Relaxed structures from a DFT study of Zn on Hf's site near the interface of amorphous HfO2 on amorphous InGa3Zn2O8

They can include metastable forms and reference structures, such as a clean host or a free molecule. Learned potentials proposed many of the starting structures, and made any amorphous part.

A periodic cell (Ga30Hf39In10O160Zn21), relaxed in HSE06:
260
Lattice="11 0 0 0 11 0 0 0 25.96" pbc="T T T"
O 8.224 1.193 0.004
Ga 0.867 4.835 0.191
O 5.777 8.788 0.317
O 0.732 1.23 0.384
Ga 1.695 9.236 0.456
O 4.155 0.037 0.628
O 0.576 7.79 0.607
O 4.428 5.693 0.69
O 10.083 5.693 0.814
O 3.298 8.362 0.865
Zn 4.737 1.869 1.014
In 9.719 2.386 1.136
O 7.844 9.731 1.344
Zn 7.138 7.856 1.54
Zn 7.361 0.637 1.701
O 1.711 5.441 1.722
O 7.203 5.872 1.703
Ga 4.637 9.628 1.842
In 9.871 9.76 1.882
O 1.002 10.216 1.925
Ga 1.413 1.226 2.131
Zn 5.653 4.639 2.05
O 3.122 2.015 2.208
O 6.049 2.705 2.167
Ga 0.29 6.815 2.255
O 0.512 2.899 2.408
In 3.323 6.753 2.438
O 9.503 7.731 2.445
O 9.35 0.773 2.458
Ga 8.871 5.427 2.542
O 8.77 3.578 2.562
Zn 2.641 3.823 2.697
O 5.113 7.939 2.841
O 5.88 0.015 2.881
O 1.597 7.81 3.135
O 3.482 10.099 3.301
O 4.174 4.963 3.371
O 10.551 5.603 3.486
Zn 4.092 0.94 3.625
Zn 7.365 2.783 3.61
Ga 1.719 9.622 3.651
Ga 0.216 3.976 3.895
O 1.186 0.648 4.019
O 10.048 9.709 4.234
O 8.131 6.009 4.251
Ga 6.75 10.624 4.449
In 10.054 0.836 4.476
In 8.921 7.922 4.476
O 1.927 4.161 4.59
O 6.998 8.843 4.648
Ga 5.34 7.846 4.66
O 7.971 1.011 4.904
O 3.363 6.897 4.938
O 10.283 2.916 5.062
O 6.538 3.566 5.119
Ga 3.439 5.064 5.165
O 3.715 1.822 5.254
Ga 7.155 5.194 5.535
O 1.652 9.349 5.513
O 5.838 6.441 5.708
O 5.891 0.204 5.967
In 1.886 1.228 5.975
Zn 5.016 2.868 6.163
Ga 2.708 8.048 6.178
Zn 10.839 9.404 6.226
O 4.521 8.71 6.338
O 9.691 7.854 6.41
O 10.808 0.368 6.523
Ga 7.455 1.127 6.747
Ga 10.455 3.352 6.831
O 4.045 4.508 6.837
Ga 4.706 10.407 7.086
O 7.915 5.209 7.248
O 1.08 2.628 7.316
O 10.523 5.103 7.335
O 2.999 0.035 7.395
Zn 5.622 7.284 7.387
O 6.303 2.321 7.575
O 9.074 2.304 7.581
Ga 9.133 6.582 7.585
O 1.973 7.486 7.748
O 8.298 10.76 7.761
Ga 9.952 0.549 8.214
Zn 0.9 5.915 8.286
O 7.339 7.681 8.256
O 5.726 10.443 8.606
In 7.691 3.624 8.653
O 0.322 9.973 8.688
Ga 4.247 4.718 8.75
Ga 7.395 9.465 8.828
O 4.509 6.691 8.876
Ga 2.143 10.405 8.897
Zn 1.787 2.701 9.024
Zn 5.457 1.574 9.194
O 3.775 2.957 9.197
O 10.162 6.936 9.185
Ga 2.807 7.443 9.461
O 6.04 4.702 9.555
O 2.324 5.558 9.635
O 3.398 9.226 9.58
Ga 10.677 8.734 9.925
O 1.966 0.837 10.008
O 9.882 1.06 10.031
O 7.153 2.135 10.114
O 8.926 9.382 10.1
In 6.329 6.722 10.155
O 8.863 4.235 10.439
O 6.388 8.929 10.495
O 1.251 7.942 10.606
Ga 9.536 5.948 10.684
Ga 4.801 9.956 10.656
O 4.803 0.773 10.8
O 1.124 3.231 10.757
Ga 8.313 1.049 11.024
Zn 0.452 0.532 11.121
In 3.301 2.093 11.231
O 8.137 6.948 11.19
Ga 1.828 4.89 11.4
Zn 7.239 3.578 11.543
Ga 7.932 8.93 11.641
O 3.519 4.117 11.742
O 10.961 5.418 11.708
O 5.089 6.75 11.842
O 0.068 9.726 11.94
In 10.272 3.274 12.043
O 7.731 10.799 12.228
O 4.381 9.434 12.364
O 8.373 2.212 12.522
Ga 4.751 5.141 12.532
Ga 1.078 8.173 12.509
O 0.009 1.443 12.814
O 2.098 6.489 12.817
O 2.835 1.145 13.015
O 6.26 4.216 12.985
Zn 5.642 8.18 13.118
O 1.265 3.838 13.338
O 7.52 8.412 13.319
O 10.567 7.465 13.462
Zn 10.429 10.633 13.491
Zn 3.421 10.373 13.639
O 9.666 4.348 13.837
Hf 0.282 5.593 13.902
Hf 7.472 0.907 14.111
O 2.036 8.782 14.108
Hf 1.532 2.069 14.176
O 4.38 5.378 14.387
Zn 8.9 7.682 14.369
Hf 3.223 7.079 14.627
O 5.758 2.13 14.724
O 9.023 10.822 14.773
O 4.957 8.07 14.946
O 0.698 0.208 15.092
Hf 5.814 4.134 15.052
O 1.822 5.747 15.307
O 6.188 10.708 15.275
O 8.484 2.243 15.386
O 2.98 2.466 15.591
O 3.372 10.653 15.571
O 7.419 5.147 15.653
O 10.35 5.843 15.766
O 0.249 2.663 15.854
Hf 9.196 4.172 15.853
O 8.019 7.957 16.031
Hf 4.685 1.062 16.13
Hf 10.004 1.031 16.167
Hf 1.553 9.658 16.166
Hf 6.232 8.915 16.393
O 2.74 7.746 16.559
O 0.1 8.169 16.554
O 5.497 3.971 17.035
Hf 1.015 6.427 16.989
Hf 1.931 2.98 17.288
O 10.408 10.414 17.299
O 5.568 7.216 17.535
O 6.038 1.214 17.629
O 10.982 4.209 17.559
Hf 9.239 8.522 17.597
O 8.439 4.198 17.802
Hf 6.932 5.667 17.841
O 7.644 9.757 17.813
O 3.613 1.915 17.944
O 5.063 9.699 17.945
O 2.324 9.963 17.928
O 9.491 1.682 18.015
O 2.33 4.832 17.99
O 1.158 1.538 18.42
O 10.849 5.372 18.434
Hf 3.728 8.111 18.425
O 8.45 6.881 18.557
Hf 5.413 2.846 18.806
O 1.593 7.412 18.892
Hf 9.843 3.403 19.149
Hf 6.493 10.891 19.228
Hf 10.197 0.122 19.263
Hf 2.791 0.428 19.33
O 10.227 8.929 19.338
O 6.126 4.837 19.444
O 3.805 6.458 19.675
O 7.055 2.168 19.826
Hf 1.754 5.544 19.899
O 4.759 0.887 19.994
O 3.345 9.356 20.09
O 0.717 3.757 20.194
O 0.961 10.752 20.24
O 8.373 10.756 20.159
Zn 9.333 6.425 20.351
O 9.986 1.82 20.517
O 4.35 3.384 20.463
Hf 0.914 8.704 20.527
O 8.976 4.456 20.626
O 6.193 9.611 20.866
O 2.475 1.614 21.077
O 0.321 6.665 21.061
Hf 4.712 5.296 21.158
Hf 7.52 3.256 21.439
Hf 0.647 2.17 21.541
O 8.242 7.532 21.474
O 2.61 5.459 21.694
Hf 4.408 9.017 21.849
Hf 8.184 9.51 21.783
O 10.366 9.456 21.846
Hf 4.254 1.972 22.045
O 6.621 4.929 22.042
O 5.241 7.126 21.994
O 2.263 8.308 22.093
O 4.307 10.921 22.511
O 6.231 2.094 22.604
O 4.247 3.958 22.916
O 8.649 2.765 23.038
Hf 1.583 6.648 23.036
Hf 7.09 6.736 22.952
O 0.498 3.381 23.111
O 0.496 0.872 23.221
O 7.006 8.723 23.418
O 8.754 10.525 23.506
Hf 10.8 10.043 23.744
O 8.88 5.983 23.759
O 0.214 8.037 23.818
O 3.217 1.627 24.01
Hf 9.722 4.18 24.015
O 4.219 8.851 23.97
O 3.098 6.32 24.338
Hf 7.075 2.121 24.536
O 0.357 5.658 24.504
O 5.863 6.037 24.563
Hf 4.009 10.78 24.566
Hf 1.335 2.085 24.688
O 6.151 0.2 24.75
Hf 4.13 4.456 24.816
O 1.876 10.171 24.858
Hf 7.634 9.735 25.161
O 8.097 3.821 25.262
Hf 10.05 7.255 25.306
O 5.405 2.963 25.39
Hf 4.542 7.44 25.377
O 2.349 3.767 25.474
O 9.843 9.487 25.536
O 10.742 3.358 25.569
O 8.068 7.594 25.595
Zn 7.417 5.554 25.753

A periodic cell (Ga30Hf39In10O160Zn21), relaxed in HSE06:
260
Lattice="11 0 0 0 11 0 0 0 25.96" pbc="T T T"
Ga 0.896 4.862 0.195
O 5.819 8.804 0.344
O 0.755 1.263 0.356
Ga 1.741 9.273 0.474
O 4.174 0.041 0.629
O 0.575 7.863 0.641
O 4.494 5.694 0.697
O 10.136 5.728 0.818
O 3.326 8.369 0.885
Zn 4.771 1.872 1.028
In 9.75 2.417 1.14
O 7.877 9.786 1.336
Zn 7.212 7.893 1.565
Zn 7.375 0.697 1.692
O 1.752 5.478 1.72
O 7.223 5.894 1.74
Ga 4.643 9.644 1.867
In 9.897 9.786 1.878
O 1.034 10.272 1.919
Ga 1.445 1.234 2.112
Zn 5.689 4.631 2.068
O 3.153 2.022 2.204
O 6.137 2.684 2.155
Ga 0.32 6.833 2.253
O 0.556 2.918 2.385
O 9.467 7.713 2.441
O 9.362 0.821 2.469
In 3.344 6.778 2.499
O 8.836 3.642 2.572
Ga 8.902 5.502 2.575
Zn 2.65 3.831 2.683
O 5.878 0.008 2.866
O 5.131 7.961 2.872
O 1.598 7.845 3.145
O 3.454 10.101 3.314
O 4.193 4.942 3.369
O 10.602 5.629 3.502
Zn 4.081 0.923 3.638
Zn 7.45 2.807 3.61
Ga 1.659 9.651 3.695
Ga 0.217 3.973 3.878
O 1.22 0.681 4.041
O 10.186 9.71 4.111
O 8.202 6.062 4.306
Ga 6.775 10.627 4.413
In 10.092 0.801 4.498
In 9.047 7.97 4.509
O 1.932 4.115 4.59
O 7.086 8.858 4.639
Ga 5.439 7.868 4.668
O 8.002 0.99 4.907
O 3.339 6.846 4.922
O 10.292 2.91 5.053
O 6.596 3.583 5.108
O 3.75 1.85 5.25
Ga 3.436 5.027 5.164
Ga 7.199 5.214 5.54
O 1.658 9.333 5.559
O 5.851 6.433 5.699
O 5.887 0.186 5.926
In 1.919 1.286 5.978
Zn 5.06 2.894 6.137
Ga 2.731 8.014 6.153
O 4.549 8.685 6.311
O 9.738 7.908 6.465
O 10.823 0.369 6.558
Zn 10.992 9.379 6.566
Ga 7.422 1.093 6.724
Ga 10.47 3.392 6.809
O 4.063 4.498 6.84
Ga 4.714 10.387 7.059
O 1.091 2.664 7.311
O 10.531 5.139 7.308
O 7.924 5.224 7.268
O 3.02 0.039 7.384
Zn 5.634 7.257 7.389
O 6.313 2.313 7.553
O 9.098 2.345 7.578
Ga 9.131 6.615 7.607
O 2.008 7.464 7.742
O 8.298 10.777 7.76
Ga 9.91 0.647 8.189
O 7.361 7.679 8.236
Zn 0.909 5.913 8.288
In 7.691 3.621 8.641
O 5.747 10.438 8.569
O 0.382 9.871 8.652
Ga 4.234 4.692 8.758
Ga 7.411 9.457 8.822
O 4.524 6.668 8.877
Ga 2.181 10.38 8.886
Zn 1.784 2.688 9.027
Zn 5.459 1.539 9.165
O 3.777 2.923 9.195
O 10.182 6.928 9.205
Ga 2.825 7.419 9.464
O 6.034 4.67 9.571
O 2.338 5.517 9.63
O 3.429 9.206 9.58
O 1.971 0.814 9.986
O 9.88 1.031 10.02
Ga 10.71 8.732 9.979
O 7.156 2.105 10.076
O 8.936 9.36 10.103
In 6.316 6.696 10.168
O 8.856 4.214 10.44
O 6.389 8.904 10.47
O 1.299 7.894 10.62
Ga 9.535 5.926 10.678
Ga 4.814 9.929 10.676
O 4.82 0.747 10.787
O 1.092 3.194 10.752
Ga 8.299 1.021 11.011
Zn 0.464 0.539 11.107
In 3.317 2.056 11.224
O 8.127 6.918 11.172
Ga 1.806 4.838 11.405
Zn 7.192 3.556 11.502
Ga 7.922 8.894 11.634
O 3.503 4.084 11.732
O 10.957 5.399 11.708
O 5.066 6.745 11.845
O 0.105 9.696 11.889
In 10.233 3.252 12.047
O 7.704 10.767 12.203
O 4.421 9.432 12.389
O 8.324 2.193 12.5
Ga 4.685 5.151 12.54
Ga 1.125 8.131 12.514
O 10.977 1.414 12.792
O 6.209 4.205 12.947
O 2.104 6.442 12.872
O 2.818 1.103 12.995
Zn 5.636 8.143 13.163
O 1.262 3.825 13.333
O 7.525 8.357 13.309
O 10.578 7.466 13.422
Zn 10.437 10.579 13.455
Zn 3.42 10.342 13.65
O 9.675 4.301 13.843
Hf 0.257 5.588 13.895
Hf 7.43 0.87 14.087
Hf 1.508 2.041 14.15
O 2.063 8.743 14.119
O 4.339 5.337 14.408
Zn 8.923 7.663 14.386
O 5.692 2.09 14.686
Hf 3.196 7.043 14.729
O 9 10.794 14.708
Hf 5.809 4.083 14.982
O 4.95 8.029 14.986
O 0.675 0.14 15.055
O 6.172 10.692 15.291
O 8.421 2.211 15.358
O 1.705 5.748 15.398
O 2.901 2.463 15.602
O 7.388 5.075 15.63
O 3.357 10.638 15.578
O 10.19 5.908 15.69
O 0.182 2.595 15.759
Hf 9.237 4.119 15.883
O 8.084 8.089 16.024
Hf 9.957 0.989 16.101
Hf 4.619 1.071 16.127
Hf 1.546 9.619 16.174
Hf 6.27 8.921 16.421
O 0.113 8.147 16.544
O 2.734 7.751 16.618
O 5.448 3.939 17.013
Hf 0.766 6.266 17.073
Hf 1.784 3.034 17.264
O 10.394 10.42 17.281
O 10.93 4.279 17.471
O 5.595 7.178 17.531
O 5.945 1.188 17.636
Hf 9.345 8.553 17.611
Hf 6.753 5.494 17.742
O 8.384 4.206 17.799
O 9.454 1.71 17.947
O 7.644 9.756 17.882
O 2.269 10.014 17.944
O 3.511 1.943 17.951
O 2.224 4.878 18.035
O 5.059 9.649 17.98
O 8.318 6.856 18.412
Hf 3.731 8.119 18.411
O 1.048 1.631 18.472
O 9.741 6.584 18.573
Hf 5.309 2.798 18.839
O 1.448 7.339 18.942
Hf 9.874 3.455 19.023
Hf 10.19 0.199 19.247
Hf 6.506 10.898 19.25
Hf 2.742 0.473 19.345
O 6.064 4.756 19.438
O 10.223 9.075 19.383
O 3.824 6.479 19.676
O 6.977 2.12 19.824
O 4.697 0.904 20.001
Hf 1.862 5.6 19.988
O 3.289 9.356 20.086
O 0.661 3.925 20.176
O 8.382 10.824 20.203
O 0.94 10.819 20.274
O 9.96 1.905 20.478
O 4.253 3.41 20.476
Hf 0.925 8.767 20.545
O 8.989 4.458 20.561
Zn 9.557 6.336 20.677
O 6.2 9.637 20.879
O 2.438 1.684 21.096
Hf 4.772 5.285 21.183
O 0.43 6.689 21.225
Hf 7.578 3.22 21.395
O 8.272 7.534 21.414
Hf 0.614 2.259 21.52
O 2.712 5.523 21.767
Hf 4.402 9.031 21.85
Hf 8.224 9.522 21.775
O 10.399 9.438 21.889
O 6.686 4.917 22.009
O 5.279 7.143 21.975
Hf 4.248 1.992 22.059
O 2.295 8.382 22.126
O 4.293 10.936 22.505
O 6.248 2.113 22.583
O 4.317 3.979 22.934
Hf 7.119 6.743 22.924
O 8.684 2.79 23.028
O 0.512 3.447 23.1
Hf 1.634 6.72 23.092
O 0.493 0.932 23.198
O 7.078 8.719 23.413
O 8.775 10.559 23.493
O 8.944 6.038 23.702
Hf 10.823 10.094 23.761
O 0.281 8.099 23.877
O 3.238 1.655 24.007
Hf 9.734 4.223 24.016
O 4.279 8.866 23.98
O 3.144 6.345 24.391
Hf 7.093 2.153 24.523
O 0.391 5.702 24.517
O 5.908 6.067 24.547
Hf 4.027 10.796 24.569
O 6.178 0.221 24.743
Hf 1.352 2.127 24.669
Hf 4.165 4.48 24.839
O 1.915 10.203 24.865
O 8.095 3.885 25.228
Hf 7.658 9.76 25.158
Hf 10.086 7.29 25.319
O 5.427 2.971 25.405
Hf 4.595 7.456 25.408
O 2.373 3.794 25.472
O 9.849 9.53 25.532
O 10.758 3.396 25.562
O 8.106 7.602 25.617
Zn 7.424 5.598 25.785
O 8.253 1.252 25.95

A periodic cell (Ga30Hf39In10O160Zn21, charge -2), relaxed in HSE06:
260
Lattice="11 0 0 0 11 0 0 0 25.96" pbc="T T T"
Ga 0.902 4.889 0.152
O 0.723 1.274 0.357
O 5.809 8.813 0.359
Ga 1.743 9.27 0.465
O 4.172 0.052 0.634
O 0.564 7.875 0.639
O 4.495 5.712 0.701
O 10.143 5.744 0.823
O 3.328 8.367 0.874
Zn 4.767 1.886 0.992
In 9.759 2.411 1.117
O 7.862 9.792 1.365
Zn 7.199 7.887 1.569
Zn 7.369 0.704 1.682
O 1.747 5.474 1.7
O 7.23 5.879 1.719
Ga 4.645 9.638 1.847
In 9.889 9.782 1.872
O 1.037 10.267 1.921
Zn 5.685 4.632 2.024
Ga 1.44 1.224 2.101
O 6.13 2.682 2.144
O 3.149 2.017 2.192
Ga 0.322 6.826 2.242
O 0.561 2.906 2.395
In 3.358 6.761 2.45
O 9.374 0.821 2.47
Ga 8.909 5.499 2.549
O 9.472 7.71 2.452
O 8.852 3.636 2.566
Zn 2.629 3.827 2.661
O 5.875 0.012 2.868
O 5.134 7.946 2.869
O 1.613 7.827 3.134
O 3.465 10.091 3.311
O 4.189 4.922 3.354
O 10.605 5.624 3.501
Zn 4.091 0.922 3.615
Zn 7.448 2.816 3.583
Ga 1.675 9.632 3.686
Ga 0.207 3.964 3.877
O 1.224 0.663 4.046
O 10.175 9.699 4.122
O 8.202 6.042 4.295
Ga 6.776 10.602 4.399
In 10.094 0.788 4.494
In 9.041 7.953 4.509
O 1.926 4.108 4.583
O 7.076 8.834 4.643
Ga 5.423 7.836 4.664
O 8.005 0.956 4.912
O 3.356 6.831 4.919
O 10.287 2.898 5.055
O 6.606 3.559 5.103
Ga 3.438 5.008 5.145
O 3.757 1.837 5.239
Ga 7.212 5.191 5.535
O 1.657 9.299 5.552
O 5.86 6.406 5.697
O 5.878 0.157 5.913
In 1.93 1.264 5.972
Zn 5.066 2.878 6.132
Ga 2.729 7.982 6.155
O 4.548 8.654 6.315
O 9.742 7.878 6.463
O 10.832 0.349 6.564
Zn 10.99 9.356 6.561
Ga 7.411 1.048 6.718
Ga 10.476 3.373 6.811
O 4.061 4.478 6.827
Ga 4.719 10.354 7.056
O 1.106 2.65 7.296
O 10.544 5.119 7.31
O 7.94 5.189 7.26
O 3.022 0.003 7.372
Zn 5.64 7.226 7.387
O 6.32 2.281 7.545
O 9.111 2.327 7.586
Ga 9.131 6.593 7.614
O 2.014 7.428 7.745
O 8.303 10.743 7.749
Ga 9.904 0.626 8.184
O 7.373 7.647 8.218
Zn 0.911 5.883 8.316
In 7.691 3.588 8.647
O 0.386 9.812 8.645
O 5.765 10.406 8.552
Ga 4.219 4.661 8.753
Ga 7.416 9.418 8.825
O 4.525 6.644 8.867
Ga 2.18 10.334 8.873
Zn 1.785 2.654 9.019
Zn 5.46 1.514 9.161
O 3.78 2.882 9.174
O 10.186 6.891 9.213
O 6.023 4.64 9.535
Ga 2.832 7.383 9.472
O 2.357 5.473 9.634
O 3.436 9.173 9.577
O 1.952 0.772 9.958
O 9.875 0.981 10.013
Ga 10.707 8.7 9.996
O 7.154 2.071 10.081
O 8.921 9.318 10.096
In 6.304 6.651 10.17
O 8.851 4.17 10.432
O 6.386 8.858 10.462
O 1.31 7.846 10.618
O 1.121 3.152 10.747
Ga 9.535 5.876 10.684
Ga 4.816 9.888 10.693
O 4.81 0.705 10.761
Ga 8.296 0.974 11.012
Zn 0.464 0.467 11.1
O 8.121 6.871 11.147
In 3.303 2.008 11.215
Ga 1.822 4.792 11.445
Zn 7.211 3.516 11.532
Ga 7.92 8.845 11.647
O 3.527 4.029 11.733
O 10.948 5.332 11.706
O 5.051 6.698 11.835
O 0.057 9.619 11.855
In 10.255 3.196 12.07
O 7.685 10.717 12.193
O 4.451 9.391 12.398
O 8.33 2.145 12.495
Ga 1.099 8.056 12.513
Ga 4.699 5.103 12.556
O 10.965 1.334 12.761
O 2.804 0.978 12.933
O 2.084 6.351 12.854
O 6.236 4.194 12.961
Zn 5.649 8.082 13.173
O 1.248 3.737 13.315
O 7.551 8.261 13.314
O 10.556 7.397 13.417
Zn 10.392 10.497 13.453
Zn 3.413 10.238 13.685
O 9.679 4.237 13.856
Hf 0.247 5.527 13.917
Hf 7.395 0.857 14.097
Hf 1.524 1.931 14.119
O 2.042 8.661 14.082
O 4.335 5.318 14.405
Zn 8.89 7.498 14.471
O 5.687 2.088 14.696
O 8.948 10.764 14.706
Hf 3.144 6.988 14.753
Hf 5.801 4.082 15.043
O 4.894 8.017 14.961
O 0.63 10.99 14.988
O 6.111 10.673 15.246
O 8.389 2.192 15.356
O 1.669 5.683 15.403
O 2.938 2.431 15.531
O 7.383 5.104 15.65
O 3.295 10.618 15.579
O 0.252 2.405 15.675
O 10.106 5.92 15.674
Hf 9.194 4.082 15.904
Hf 4.586 1.049 16.124
Hf 9.943 0.952 16.093
O 7.954 8.021 16.052
Hf 1.457 9.558 16.233
Hf 6.161 8.921 16.414
O 2.671 7.765 16.599
O 10.994 8.095 16.654
O 5.42 3.966 17.003
Hf 0.678 6.209 17.146
Hf 1.8 3.033 17.187
O 10.946 4.115 17.204
O 10.409 10.424 17.298
O 5.474 7.218 17.506
O 5.96 1.231 17.604
Hf 9.168 8.562 17.655
O 8.433 4.293 17.818
Hf 6.86 5.688 17.791
O 7.6 9.849 17.812
O 9.513 1.778 17.907
O 3.538 1.949 17.91
O 2.227 10.065 17.939
O 2.178 4.87 18.033
O 5.01 9.719 17.953
Hf 3.655 8.129 18.435
O 1.1 1.686 18.463
O 8.241 6.982 18.528
Hf 5.325 2.862 18.783
O 10.73 5.797 18.946
Hf 10.011 3.65 19.035
O 1.61 7.55 18.973
Hf 10.149 0.263 19.221
Hf 6.468 10.959 19.232
Hf 2.736 0.511 19.327
O 6.064 4.837 19.395
O 10.181 9.005 19.383
O 3.79 6.489 19.669
O 6.957 2.144 19.801
O 4.698 0.928 19.986
Hf 1.691 5.662 19.965
O 3.303 9.439 20.095
Zn 9.333 6.478 20.202
O 8.365 10.845 20.174
O 0.77 3.838 20.277
O 0.879 10.884 20.26
O 9.944 1.977 20.433
O 4.289 3.419 20.455
Hf 0.915 8.796 20.538
O 8.97 4.499 20.577
O 6.201 9.664 20.87
O 2.46 1.645 21.116
Hf 4.703 5.321 21.128
Hf 7.593 3.25 21.347
O 0.448 6.851 21.282
O 8.279 7.561 21.417
Hf 0.613 2.204 21.501
O 2.653 5.561 21.74
Hf 4.401 9.071 21.836
Hf 8.21 9.546 21.769
O 10.349 9.512 21.896
Hf 4.266 2.013 22.029
O 6.646 4.922 21.977
O 5.262 7.166 21.961
O 2.316 8.48 22.16
O 4.33 10.966 22.52
O 6.255 2.128 22.582
O 4.273 3.987 22.912
Hf 7.115 6.732 22.853
O 8.677 2.807 23.011
Hf 1.626 6.793 23.041
O 0.501 3.405 23.106
O 0.5 0.916 23.223
O 7.094 8.704 23.432
O 8.732 10.597 23.511
O 8.895 6.049 23.768
Hf 10.777 10.118 23.76
O 0.254 8.142 23.888
O 3.233 1.67 24.016
Hf 9.74 4.234 23.983
O 4.297 8.892 23.981
O 3.149 6.362 24.386
Hf 7.101 2.165 24.5
O 0.384 5.729 24.488
O 5.908 6.072 24.532
Hf 4.017 10.819 24.564
Hf 1.347 2.139 24.658
O 6.173 0.239 24.768
Hf 4.155 4.499 24.799
O 1.93 10.22 24.881
O 8.112 3.877 25.225
Hf 7.641 9.763 25.163
Hf 10.069 7.302 25.308
O 5.432 2.999 25.39
Hf 4.605 7.464 25.369
O 2.374 3.809 25.466
O 9.822 9.549 25.548
O 10.757 3.423 25.552
Zn 7.443 5.613 25.74
O 8.106 7.626 25.671
O 8.255 1.261 25.956
